m-HfO<sub>2</sub>, strontium on the hafnium site (Sr<sub>Hf</sub>), charge -1, spin 1/2, about C1 symmetry, nucleus: Hf with 7 O at 1.97 to 2.30 Å, 2.09 Å from the atom with the most spin by r2SCAN on HSE06 geometries (remark: this charge is never the stable one; the isotropic part lacks core polarization) → Hf-177 isotropic HFCC -19.8 MHz, ¹⁷⁷Hf anisotropic hyperfine parameter b (A∥ = a + 2b) -1.04 MHz
ordered Hf<sub>0.5</sub>Zr<sub>0.5</sub>O<sub>2</sub> in Pc, lanthanum on the zirconium site complexed with yttrium on the zirconium site (La<sub>Zr</sub>–Y<sub>Zr</sub>), polar orthorhombic phase, Hf and Zr in alternate (001) planes, charge -1, spin 1/2, about C1 symmetry, nucleus: Hf with 7 O at 2.03 to 2.29 Å, 4.04 Å from the atom with the most spin by r2SCAN on HSE06 geometries (remark: this charge is never the stable one; the isotropic part lacks core polarization) → Hf-177 isotropic HFCC 16.5 MHz, ¹⁷⁷Hf anisotropic hyperfine parameter b (A∥ = a + 2b) 4.82 MHz